Simulation summary

| compound | space group | system | theory | remark | result | experimental value |
|---|---|---|---|---|---|---|
| Hf2TaSe6 | R-3 | 2D form, 1-layer | r2SCAN+rVV10 | - | calculated VBM–CBM gap 0.00 eV | - |
| ScVPd14 | P4/mmm | neutral antisite scandium on the palladium sublattice (site 3 of 5), supercell size: 32 atoms | r²SCAN | - | mean outward displacement of first-shell atoms from the defect site -0.002 Å; largest atomic shift in the host crystal 0.022 Å | - |
| Zr8Bi | I4/mmm | neutral bismuth interstitial, in the zirconium-rich limit, using a cell of 27 atoms | r²SCAN | - | formation enthalpy 4.51 eV | - |
| Zr3NiCu2Al3 | P-62m | - | HSE | - | DOS within ~0.2 eV of EF 0.338 states/eV per atom | - |
| VNi | P4/nmm | neutral nickel vacancy, in the nickel-rich limit, using a cell of 32 atoms | MS-PBEl | doubtful: it includes the strain energy of another functional's geometry | formation enthalpy 1.91 eV | - |
| WMoGeSi3 | P4mm | neutral Ge-on-Mo antisite, 24-atom cell | r²SCAN | - | mean outward displacement of first-shell atoms from the defect site 0.062 Å; largest atomic shift in the host crystal 0.096 Å | - |
| BaInGa2Ge | C2 | (100) surface, 7.2 Å film | HSE | - | workfunction 3.74 eV | - |
| germanium dioxide | Ama2 | phosphorus-for-oxygen substitution (site 2 of 3), sublattice concentration 1/24 | HSE | - | calculated width of the largest electronic gap close to EF 2.793 eV; calculated HOMO-LUMO energy gap ΔEHL 2.793 eV; net μ_spin per cell 1 μB; max. atomic spin moment ms 0.495 μB | undoped GeO2 (amorphous): optical gap 5.63 eV |